| formula | space group | case | theory | volume [Å³/atom] |
|---|---|---|---|---|
| Sc2InGa3N6 | P-3m1 | - | r2SCAN | 10.6 |
| TiMoGeC₃ | No. 156 | -0.8% biaxial strain in the (0001) plane | HISS | 12.2 |